First-principles data

At the harmonic transition-state theory on r²SCAN+rVV10//rev-vdW-DF2 level, the reaction N2H4* → 2 NH2* on Rh(111) precovered with 6.0 Cl per nm² (1.01 nm² cell) (remark: the same calculation in rev-vdW-DF2 missed its lab check on clean surfaces' barriers; the barrier may be too low, as DFT didn't follow the whole path; any barrier to entering the layer is left out; the slab's lower magnetic state isn't used) shows a log10 of the reaction probability per collision from the gas (300 °C, if the layer doesn't block it) of 0.0. According to harmonic transition-state theory on rev-vdW-DF2, the reaction HCl* → Cl* + H* on Si-terminated tetragonal MoSi2(112) precovered with 8.1 Cl per nm² (1.24 nm² cell) (remark: this method missed its lab check on clean surfaces' barriers; the layer has a lower arrangement that the search missed; the surface itself rearranges; counts from the reactant's rearranged layer; the top may be too high, as its layer is in a higher form than the reactant's; may include a further rebuilding of the surface) has a log10 of the reaction probability per collision from the gas (300 °C, if the layer doesn't block it) of -7.9. According to harmonic transition-state theory on optB88-vdW//rev-vdW-DF2, the dissociation of adsorbed SiBr2 into adsorbed SiBr and Br on the Si-terminated (111) surface of C54-phase TiSi2 with 17.6 preadsorbed Si atoms per nm² (in-plane cell area 1.36 nm²) (remark: the same calculation in rev-vdW-DF2 missed its lab check on clean surfaces' barriers; the layer has a lower arrangement that the search missed; the barrier may be far too high, as the path may not begin at the reactant's lowest pose; the surface itself rearranges; the layer rearranges into a lower form than its reference; the search may have missed a lower arrangement of the layer) has a log10 of the reaction probability per collision from the gas (300 °C) of 0.0. According to harmonic transition-state theory on RPBE//rev-vdW-DF2, the reaction Ru(C6H6)(chd)* → Ru(chd)* + C6H6* on Ru(0001) precovered with 3.8 NH per nm² (1.59 nm² cell, chd: 1,3-cyclohexadiene) (remark: the path may rise further; any barrier to entering the layer is left out; only an estimate, as no saddle converged; may be too fast, as any rise to the separated fragments isn't counted) has a log10 of the reaction probability per collision from the gas (300 °C, if the layer doesn't block it) of -20.8. At the harmonic transition-state theory on optB88-vdW//rev-vdW-DF2 level, the reaction HI* → H* + I* on Al-terminated θ-CuAl2(001) precovered with 13.7 O per nm² (in-plane cell area 1.46 nm²) (remark: the same calculation in rev-vdW-DF2 missed its lab check on clean surfaces' barriers; the layer has a lower arrangement that the search missed; the barrier may be far too high, as the path may not begin at the reactant's lowest pose; the saddle has no imaginary mode on a rigid slab; the surface itself rearranges; counts from the reactant's rearranged layer; the top may be too high, as its layer is in a higher form than the reactant's; may include a further rebuilding of the surface; the saddle is mainly another motion than the bond's breaking) shows a log10 of the reaction probability per collision from the gas (300 °C, if the layer doesn't block it) of -13.6. At the harmonic transition-state theory on r²SCAN+rVV10//rev-vdW-DF2 level, the reaction AlH3(N(CH3)3)* → AlH2(N(CH3)3)* + H* on Ir(111) precovered with 11.6 Al per nm² (in-plane cell area 1.03 nm²) (remark: the same calculation in rev-vdW-DF2 missed its lab check on clean surfaces' barriers; the surface itself rearranges; the search may have missed a lower arrangement of the layer; no saddle, as the path falls straight to the products; may be too fast, as any rise to the separated fragments isn't counted) shows a log10 of the reaction probability per collision from the gas (300 °C) of 0.0. According to harmonic transition-state theory on optB88-vdW//rev-vdW-DF2, the reaction Mo(N(CH3)2)4* → Mo(N(CH3)2)3* + N(CH3)2* on Mo(110) precovered with 9.1 NH per nm² (1.75 nm² cell) (remark: the same calculation in rev-vdW-DF2 missed its lab check on clean surfaces' barriers; the barrier may be too high, as the path starts above the reactants' lowest state; the layer rearranges into a higher form than its reference, and a lower one may exist; may be too fast, as any rise to the separated fragments isn't counted) has a log10 of the reaction probability per collision from the gas (300 °C, if the layer doesn't block it) of -6.1. According to harmonic transition-state theory on rev-vdW-DF2, AlH(CH3)2* dissociation into AlH(CH3)* and CH3* on the Al/Ir-terminated IrAl(110) surface (remark: this method missed its lab check on barriers; it probably has a faster way to split) has a log10 of the reaction probability per collision from the gas (300 °C) of 0.0. According to harmonic transition-state theory on optB88-vdW//rev-vdW-DF2, the reaction Al(N(CH3)2)3* → Al(N(CH3)2)2* + N(CH3)2* on Al/Rh-terminated RhAl(110) precovered with 12.4 F per nm² (in-plane cell area 1.77 nm²) (remark: the same calculation in rev-vdW-DF2 missed its lab check on clean surfaces' barriers; the layer has a lower arrangement that the search missed; the surface itself rearranges; the layer rearranges into a lower form than its reference; may include a further rebuilding of the surface; may be too fast, as any rise to the separated fragments isn't counted) has a log10 of the reaction probability per collision from the gas (300 °C, if the layer doesn't block it) of 0.0. At the harmonic transition-state theory on r²SCAN+rVV10//rev-vdW-DF2 level, the reaction Ni(acac)2* → Ni(CH3C(O)CC(CH3)O)(acac)* + H* on Al/Ni-terminated NiAl(110) precovered with 12.2 Al per nm² (1.64 nm² cell, acac: acetylacetonate) (remark: the same calculation in rev-vdW-DF2 missed its lab check on clean surfaces' barriers; may be too fast, as any rise to the separated fragments isn't counted) shows a log10 of the reaction probability per collision from the gas (300 °C) of 0.0. According to harmonic transition-state theory on rev-vdW-DF2, the reaction NiCp2* → Ni(Cp)* + (Cp)* on Ni/Si-terminated NiSi(111) precovered with 1.9 (Cp) per nm² (1.54 nm² cell) (remark: this method missed its lab check on clean surfaces' barriers; any barrier to entering the layer is left out; DFT didn't follow the whole path; may be too fast, as any rise to the separated fragments isn't counted) has a log10 of the reaction probability per collision from the gas (300 °C, if the layer doesn't block it) of -4.6.